Calculated properties

LDA gives Fe₄Pt₄AlGa (P2/m) (remark: doubtful: it includes the strain energy of another functional's geometry) an alloy formation enthalpy from the C2/m parent compounds Fe₂Pt₂Al and Fe₂Pt₂Ga of -1.411 meV/atom.